1. low-cristobalite SiO2 (101) facet terminated by single silanols at 4.9/nm², C atom (in C4H10InO3; bonded to 2 H, O and C) of the adsorbed product of the step O-InEt2* + O3 → O-InEt(OOOEt)* (earlier: InEt3 binds at O-H and loses Et as C2H6), θ = 0.61 nm⁻²: PBEsol ΔSCF on r2SCAN+rVV10 geometries (remark: its lab check passed, but had no case like this; the product may have lower forms) C 1s core-level binding energy (CLBE, from the surface's pre-adsorption vacuum level, aligned to one measured peak) 291.82 eV
2. Si dangling bond back-bonded to three O atoms near the SiO2/Si(001) interface, 3.1 Å into the amorphous SiO2 from interface 1, total charge 0, reaction: Si• + NH3 → Si-NH2 + H: r2SCAN + transition-state theory with a kT/h prefactor (remark: one path at one site in one model; the bonds that change differ from those named; the products have a lower arrangement; not checked against measurements) common logarithm of the zero-point-corrected back-reaction rate in s⁻¹ at 125 °C 10.1, common logarithm of the zero-point-corrected back-reaction rate in s⁻¹ at 400 °C 11.5
3. AlN(10-10) surface with each top-layer Al capped by one NH2 and each top-layer N by one H, band of the antisymmetric Hf-N stretch of NH2 bonded to Hf (mixed with the torsion of NH2 bonded to Al; wag of NH2 bonded to Al; one mode per cell) at the reacting site after the step N-H* + N-Hf(NH2)3* → (N)2Hf(NH2)2* + NH3 (earlier: HfCl4 binds at N-H and loses Cl as HCl, then NH3 replaces the grafted group's Cl with NH2, releasing HCl (three times)), 0.9 nm² surface cell: DFT (PBEsol) (remark: not checked against measurements; the product may have lower forms) integrated IR absorption intensity per cell, polarised along the surface normal 1.2 km/mol
4. OSG (SiCOH) with one methyl group per three Si atoms (modeled as Si30C10O55H30), reaction Si-O + H2S → Si-SH + H-O of one molecule with one Si-O bond, breaking one 1.63 Å bond, chosen for its low saddle-point energy, between an attacked Si with 4 O ligands and a leaving O linking 2 Si at an angle of 126°: transition-state theory on r2SCAN+rVV10 (remark: not checked against measurements; the glass is a bond-switching model; may be several orders of magnitude too high; no tunnelling or back reaction) decadic logarithm of the rate coefficient in s⁻¹ for a molecule in the site neighbouring the bond at 25 °C -16.1, decadic logarithm of the rate in s⁻¹, normalised per bond, with the dissolved molecules in equilibrium with 1 bar of gas at 25 °C -16.3
5. parallel bilayer of GaSe-type AlSe on GaSe in AbbA CaaC stacking, sites labeled bottom to top, uppercase for anions and lowercase for cations, strained to the same lattice parameter: optB86b-vdW (remark: not checked against measurements) VBM relative to the vacuum level above -5.666 eV, E_CBM − E_vac (top side) -4.070 eV
6. zinc-blende boron nitride, complex formed by an O substitutional on N and a S substitutional on N, charge state 0, Cs symmetry: RPBE at r2SCAN's lattice ⟨d(O–B)⟩ over 2 B neighbors of the defect O 1.464 Å
7. amorphous InGaZnO4, O atom (neighbours Ga at 1.85 Å (which has 4 O), Zn at 2.07 Å (5 O), Zn at 2.12 Å (5 O), In at 2.18 Å (6 O)), quenched structure 6, no defects, broadening of 1 eV, energy axis shifted so the ZnO peak matches experiment: r2SCAN with half a core hole (remark: such values missed their lab check; a learned potential made the glass) photon energy at which the O K-edge absorption cross section first reaches 0.25 Mb 532.66 eV, absorption-weighted mean photon energy ⟨E⟩ at the O K edge from 528 to 548 eV 538.79 eV, location of the 1st of 3 maxima in the O K-edge absorption cross-section 535.8 eV, energy position of oxygen K-edge XANES peak 2 of 3 539.1 eV, energy of the 3rd of 3 absorption maxima at the oxygen K edge 543.3 eV
8. F on O's site in amorphous In-Ga-Zn oxide (In:Ga:Zn = 10:1:1), at an O site originally bonded to In at 2.09 Å, In at 2.15 Å, In at 2.26 Å, In at 2.42 Å: HSE06 (relaxed in HSE06) (remark: a learned potential made the glass; not checked against measurements; one site in one model) Fermi level, counted upwards from the conduction band minimum, at which the ion takes two electrons and parts into a neutral O vacancy and a distant ion (charge +1) 0.71 eV
9. single water molecule introduced into a-Ga2O3 (remaining whole or reacting to form two -OH groups), mean over near-void sites: HISS (remark: a learned potential made the glass; not checked against measurements, and a related check on crystals missed) ΔE(molecule → 2 OH) -0.53 eV
10. gaseous Cr(CO)4(N2), name: tetracarbonyl(dinitrogen)chromium: binary-encounter-Bethe (BEB) theory on G0W0 levels//ωB97X-D3(BJ) (remark: not checked against measurements) electron collisional ionisation rate coefficient in a Maxwellian plasma with kT_e = 2 eV 7.3e-16 m³/s, electron collisional ionisation rate coefficient in a Maxwellian plasma with kT_e = 3 eV 4.2e-15 m³/s, electron collisional ionisation rate coefficient in a Maxwellian plasma with kT_e = 5 eV 2.3e-14 m³/s, electron collisional ionisation rate coefficient in a Maxwellian plasma with kT_e = 10 eV 1.2e-13 m³/s
11. N on O's site near the interface of amorphous HfO2 on amorphous InGaZn4O7, 0.8 Å into the amorphous InGaZn4O7 from interface 2, at a site bonded to 1 Hf + 1 In + 2 Zn, Fermi level at the VBM of amorphous InGaZn4O7, against N2 molecules and O2 molecules: hybrid DFT (HSE06) (remark: one site in one model; not checked against measurements) formation energy of the 0 charge state 4.81 eV, formation energy of the -1 charge state 6.34 eV
12. third transition state in the aqueous cleavage of the Si-O bond of Si(OH)3-OHf(OH)3 (a cluster model of a silicate of Hf) by F⁻, 3 further explicit waters, etchant at 1 mol/L, associative path; at this point: Si-O breaks: B3LYP-D4/C-PCM silicon–oxygen separation along the bond to the leaving group 2.235 Å, modulus of the imaginary frequency ωi 170 cm⁻¹